DFT results

Crystal	Symmetry	System	Functional	Result
cubic TbAl2 (terbium dialuminide)	No. 227	-	r²SCAN	incompressibility 86 GPa
orthorhombic InSbSe	No. 62	(101) surface plane	r2SCAN+rVV10	surface energy per unit area 0.30 J m⁻²
L12 Pt3Mn	No. 221	-	r²SCAN	modulus of elasticity in shear 93 GPa; Young modulus 246 GPa
Sr-gehlenite (Al2Sr2SiO7)	No. 35	-	r²SCAN	magnetization M 0.00 μB per atom